DFT results

When the reaction triazole → C2H2N3* + H* (by N-H scission, opening one of the surface's Si-O bonds; triazole = 1,2,4-triazole) on a-SiO2 with an OH site density of 4.1 sites/nm² (1.45 nm² supercell) is calculated with r2SCAN+rVV10 (remark: one patch of a glass that a learned potential made; the slab has a lower form), the Bader partial charge on the reacting Si atom in the transition-state structure is 3.31 e, the Bader partial charge on the reacting O atom in the transition-state structure is -1.50 e and the Bader partial charge on the reacting H atom in the transition-state structure is 0.65 e.